Calculated properties

* orthorhombic Cs3NaSe2 (space group Ibam, orthorhombic): r²SCAN + spin-orbit coupling r2SCAN Eg w/ SOC 2.37 eV
* orthorhombic RbH2PO2 (space group Pnma, orthorhombic): r²SCAN + spin-orbit coupling r2SCAN Eg w/ SOC 5.78 eV
* triclinic C10H9NO6Zn (space group P-1, triclinic): r²SCAN + spin-orbit coupling r2SCAN Eg w/ SOC 3.60 eV
* monoclinic CsSe2IO8 (space group C2/m, monoclinic): r²SCAN + spin-orbit coupling r2SCAN Eg w/ SOC 2.61 eV
* hexagonal Al3BC3 (space group P6_3/mmc, hexagonal): r²SCAN + spin-orbit coupling r2SCAN Eg w/ SOC 2.13 eV
* monoclinic Cs2Ag2ThSe4 (space group C2/m, monoclinic): r²SCAN + spin-orbit coupling r2SCAN Eg w/ SOC 1.55 eV
* NaNiIO6 (space group P312): r²SCAN + spin-orbit coupling r2SCAN Eg w/ SOC 1.72 eV
* C3H10NBr (space group P21/m): r²SCAN + spin-orbit coupling r2SCAN Eg w/ SOC 5.54 eV
* rhombohedral Ac2GeBr2 (space group R-3m, rhombohedral): r²SCAN + spin-orbit coupling r2SCAN Eg w/ SOC 0.68 eV
* C12H14Br2N2O4Zn (space group P-1): r²SCAN + spin-orbit coupling r2SCAN Eg w/ SOC 3.31 eV
* orthorhombic Cs2NaCaBr5 (space group Cmc2_1, orthorhombic): r²SCAN + spin-orbit coupling r2SCAN Eg w/ SOC 4.67 eV
* trigonal Rb3Bi2PaO9 (space group P-3m1, trigonal): r²SCAN + spin-orbit coupling r2SCAN Eg w/ SOC 0.07 eV